Calculated properties

SCAN predicts that cubic ZrTiFe4Zn40 [F-43m] (remark: doubtful: it includes the strain energy of another functional's geometry) has a mixing energy relative to ZrFe2Zn20 and TiFe2Zn20 in the Fd-3m structure of -0.009 meV per atom.